MACE-MPA-0 (machine-learned potential) predicts that GeC2O6 (C222) has a lowest zone-center optical phonon frequency (negative if imaginary) of -340.4 1/cm.